First-principles data

When BaSrTi2O6 [R3m, no. 160] is calculated with DFT (r2SCAN), the compression modulus is 130 GPa. We ran rVV10 on BiI2Br [P1] and found that its compression modulus is 14 GPa. We ran DFT (r2SCAN) on YInSe2 [R-3m, no. 166] and found that its compression modulus is 41 GPa. When Cs3RbMg4P4 [I4mm, no. 107] is calculated with PET-OMat-S (machine-learned potential), the compression modulus is 22 GPa. We ran DFT (PBEsol) on SrCa3Pt [Pm-3m, no. 221] and found that its compression modulus is 30 GPa. When ZrPdAg [P6_3/mmc, no. 194] is calculated with PET-OMAD-S (machine-learned potential), the compression modulus is 139 GPa. We ran PET-MAD-S 1.6 (machine-learned potential) on LaScVAsO8 [I-4m2, no. 119] and found that its compression modulus is 124 GPa. We ran PBEsol+D3 on CaBiO3 [R-3, no. 148] and found that its compression modulus is 114 GPa. When MgCd3Se4 [P-43m] is calculated with DFT (r2SCAN), the compression modulus is 52 GPa. We ran GFN1-xTB (tight binding) on Al5InAs6 [P31m, no. 157] and found that its compression modulus is 66 GPa. We ran DFT (PBEsol) on Zr3TiFe2As3 [Amm2] and found that its compression modulus is 161 GPa. We ran DFT (PBEsol) on SnSi7C8 [Pmm2] and found that its compression modulus is 208 GPa. When La8Sb4AsS3 [C2/m, no. 12] is calculated with DFT (PBEsol), the compression modulus is 67 GPa. We ran PET-MAD-S 1.6 (machine-learned potential) on Y2Cu3Ga2 [C2/m, no. 12] and found that its compression modulus is 80 GPa. We ran DFT (PBEsol) on Sc5GaTe4 [I4/m, no. 87] and found that its compression modulus is 69 GPa. We ran DFT (PBEsol) on CaMg2Al2N4 [Cm, no. 8] and found that its compression modulus is 133 GPa.